Computed values

HSE06+D3(BJ) gives IGZO(11-20) surface [R3m] (8.2-Å-thick slab) an electron affinity of 4.1 eV. GGA-PBE predicts that PtNiSi2(010) surface [Pmc2_1] (5.9-Å-thick slab) has a WF of 4.7 eV.